| formula | symmetry | case | theory | remark | result |
|---|---|---|---|---|---|
| GaSBr | Pmmn | neutral gallium vacancy, 24-atom host supercell, chemical potentials taken from the elemental phases | PET-OMat-S+D3(BJ) (machine-learned potential) | - | formation energy 3.2 eV |
| ZrHfGe2O8 | I-4 | phosphorus dopant on an oxygen site (site 1 of 2), 1 of 16 replaced | PBE | doubtful: it includes the strain energy of another functional's geometry | substitution energy 6.4 eV |
| Al2InScO6 | R3 | - | PBEsol | - | calculated widest gap near the Fermi level 3.287 eV; calculated gap between filled and empty levels 3.287 eV |
| rock-salt TiC | Fm-3m | - | PBEsol | - | density of states within about 0.4 eV of the Fermi level 0.156 states/eV per atom |